scalar-relativistic r2SCAN run on pair of neutral Sc and Xe atoms in vacuum, lowest electronic state found, spin-unrestricted finished: spin-squared expectation value ⟨S²⟩ at 2 Å = 0.84, spin-squared expectation value ⟨S²⟩ at 2.2 Å = 1.19, spin-squared expectation value ⟨S²⟩ at 2.4 Å = 1.25, spin-squared expectation value ⟨S²⟩ at 2.6 Å = 1.28, spin-squared expectation value ⟨S²⟩ at 2.8 Å = 1.29, spin-squared expectation value ⟨S²⟩ at 3 Å = 1.29
scalar-relativistic r2SCAN run on pair of neutral K and Ga atoms in vacuum, lowest electronic state found finished: ε_HOMO(R = 0.2 Å) = -2.10 eV, ε_HOMO(R = 0.25 Å) = -3.94 eV, ε_HOMO(R = 0.3 Å) = -3.81 eV, ε_HOMO(R = 0.35 Å) = -5.29 eV, ε_HOMO(R = 0.4 Å) = -5.02 eV, ε_HOMO(R = 0.45 Å) = -4.04 eV
ωB97M-V//r2SCAN+rVV10 run on hydroxylated m-ZrO₂(1̄11) with 4.5 bridging OH groups per nm², reaction O-H* + ZrCp(NMe2)3 → O-Zr(NMe2)3* + CpH (first ligand exchange), 1.33 nm² cell (remark: not checked against measurements) finished: reaction energy with both reactants and products at infinite separation = -2.43 eV, reaction energy from separated reactants to adsorbed products, before desorption = -3.20 eV, desorption energy of the volatile product = 0.77 eV
ωB97M-V//ωB97X-D3(BJ) run on the gas-phase dissociation CF2Cl⁺ → CF2⁺ + Cl (remark: not checked against measurements) finished: ΔE_diss(0 K) = 5.03 eV
r2SCAN+rVV10 run on MFM capacitor at V = 0 (film: Pca21 Hf₀.₅Zr₀.₅O₂ (111), both electrodes: Ru (0001)), 6 cation planes thick, ordered alloy, hcp Ru strained to fit the film, abrupt single-domain model, polarization counted from cubic fluorite, with 1 O removed for each outermost cation at its top interface, polarized away from the top interface (remark: not checked against measurements) finished: Δ(E_CBM − E_F) at the top interface relative to the stoichiometric termination = -0.26 eV
PBEsol run on polar orthorhombic (Pca21) Hf₀.₅Zr₀.₅O₂ with Gd on 6.25% of the cation sites and compensating vacancies on 1.56% of the O sites, (111) film at -2% biaxial strain, one quasi-random Hf15Zr15Gd2O63 cell, uniform polarization reversal with the polar and spacer layers swapping roles (remark: not checked against measurements) finished: activation barrier for ferroelectric switching = 42.0 meV per formula unit, end-point energy difference of the switching path (final minus initial) at fixed dopant arrangement = 21.0 meV per formula unit, half the switched polarization along c = 52.9 μC/cm²
PBEsol ΔSCF on r2SCAN+rVV10 geometries run on adsorbate-free Mo (110) facet, surface Mo atom (bonded to 10 Mo, and to S of the adsorbate; level with the adsorbate-free surface's top heavy atom; one of 3 alike) beside reacted HexSH (split into C6H13S (on Mo) and H (on Mo)), coverage 0.89 per nm² (remark: its lab check passed, but had no case like this; other products may be lower) finished: BE(Mo 3d5/2) relative to the Fermi edge with single-line experimental calibration = 227.70 eV, ΔBE(Mo 3d5/2) vs. the substrate peak = -0.19 eV
LAK on r2SCAN geometries run on amorphous InGaZnO4 (cooled at 3 K/ps), O atom (neighbours Ga at 1.81 Å (which has 3 O), Zn at 1.89 Å (4 O), In at 2.16 Å (6 O); 2.97 Å from the defect) at an O vacancy (charge +1; the missing O was bonded to 1 In, 1 Ga and 2 Zn; nearest metals Ga at 1.8 Å, Zn at 2.1 Å, Zn at 2.5 Å, In at 2.6 Å and Ga at 3.5 Å) (remark: a learned potential made the glass; it may ionize in a larger cell; this form is never the stable one in HSE06) finished: s-channel spin population in the atom's projector augmented-wave sphere = 0.005 electrons, p-projected spin density integrated over the atomic PAW sphere = 0.047 electrons
HSE06 run on h-boron nitride (space group P6₃/mmc), O(N) center, at the measured lattice, charge 0, spin 1/2, about Cs symmetry, nucleus: N with 3 B at 1.42 to 1.47 Å, 1.47 Å from the atom with the most spin, mean of 2 alike finished: smallest-magnitude principal value of the ¹⁴N hyperfine tensor = 9.43 MHz, principal component of A(¹⁴N) with the second-largest magnitude = 9.72 MHz, largest-magnitude principal value of the ¹⁴N hyperfine tensor = 12.7 MHz, core-polarization contribution to the ¹⁴N isotropic hyperfine coupling constant = 0.06 MHz
LAK on r2SCAN geometries run on amorphous In-Zn oxide (In:Zn = 1:1), O atom (neighbours Zn at 1.99 Å (which has 4 O), Zn at 2.07 Å (4 O), In at 2.18 Å (6 O), In at 2.26 Å (4 O); 2.71 Å from the defect) at an O vacancy (charge +1; the missing O was bonded to 2 In and 1 Zn; nearest metals In at 2.0 Å, Zn at 2.1 Å, In at 2.2 Å, In at 3.1 Å and In at 3.3 Å) (remark: not checked against measurements; a learned potential made the glass; it may ionize in a larger cell; this form is never the stable one in HSE06) finished: ¹⁷O isotropic hyperfine coupling constant = -46.3 MHz, smallest-magnitude principal component of the oxygen-17 hyperfine interaction = -35.2 MHz, intermediate-magnitude principal value of the ¹⁷O hyperfine tensor = -35.5 MHz, oxygen-17 principal hyperfine parameter A of largest magnitude = -68.3 MHz
HSE06 on r2SCAN geometries run on a-In–Ga–Zn–O with cation ratio In:Ga:Zn = 2:1:2, O atom (bonded to 1 In and 3 Zn at 1.97 to 2.15 Å), defect-free, quenched sample 1 (remark: such values missed their lab check; a learned potential made the glass; the sign means little, as η is near 1) finished: C_Q(¹⁷O) = -2.27 MHz
RPBE run on single adsorbed tungsten atom on (0001)-oriented ruthenium strained 1.5% in biaxial tension (remark: the same calculation in r2SCAN+rVV10 missed its lab check on metal adatoms) finished: adsorption energy relative to the free atom (negative = bound) = -6.435 eV
rev-vdW-DF2 run on dissociation of adsorbed NbH₂ into NbH* and H* on Si-terminated NbSi₂(101̄2) (remark: this method missed its lab check; the surface itself rearranges) finished: forward activation barrier from the adsorbed reactant = 0.46 eV
rev-vdW-DF2 run on surface dissociation of adsorbed I2 to 2 adsorbed I atoms on the aluminum-terminated (110) facet of Al₃Ti (remark: this method missed its lab check; no saddle, as the path falls straight to the products; a reactant or product has no intact minimum) finished: energy of the highest point on the proposed path relative to the gas-phase reactant = -2.69 eV
r2SCAN run on amorphous In₂O₃ (a-In₂O₃), In atom (bonded to 5 O; 2.69 Å from the defect) at interstitial H (charge +1; as a hydroxyl; nearest metals In at 2.5 Å, In at 2.5 Å, In at 2.7 Å, In at 2.8 Å and In at 2.9 Å) (remark: such values missed their lab check, which had only other elements; a learned potential made the glass; the sign means little, as η is near 1) finished: ¹¹⁵In quadrupolar coupling constant C_Q = 128 MHz, η_Q = 0.93
RPBE-D3//r2SCAN+rVV10 run on C₂H₄ on an amorphous SiO₂ surface with an Si-CH₃ density of 4.1 nm⁻², coverage 0.69 per nm², reacted: C3H7 (with CH3 from the surface, on Si) (remark: not checked against measurements; one small patch, and a learned potential made the glass; other products may be lower) finished: E_ads for reactive adsorption from the gas phase (negative if exothermic) = -1.09 eV